## SnCo4Mn2Sb [R-3m]
LDA (VWN) results
remark: doubtful
N(E) within ~0.2 eV of EF: 0.494 states/eV per atom
spin polarisation of the electronic states near the Fermi level: 0.66 %

## PbSnGe2 [R3m]
PBEsol results
N(E) within ~0.2 eV of EF: 0.109 states/eV per atom

## ZrTi2SrO6 [P4/mmm]
PBE results
N(E) within ~0.2 eV of EF: 0.521 states/eV per atom
spin polarisation of the electronic states near the Fermi level: 10.70 %

## zirconium tribromide [P63/mcm], (11-20) in-plane biaxial strain of +2.4%, no out-of-plane cell relaxation
r2SCAN+D3(BJ) results
remark: doubtful
N(E) within ~0.2 eV of EF: 0.312 states/eV per atom